compound; symmetry; functional; result
monoclinic SrVF₇; P2₁/m; r2SCAN; "convex hull distance ΔE_hull 60 meV atom⁻¹; atomization energy per atom 4.74 eV atom⁻¹; ρ 4.09 g cm⁻³"
tetragonal FeNi₂Pt₉; P4/mmm; r2SCAN; "local magnetic moment on Fe 3.54 Bohr magnetons; local magnetic moment on Ni 0.99 Bohr magnetons"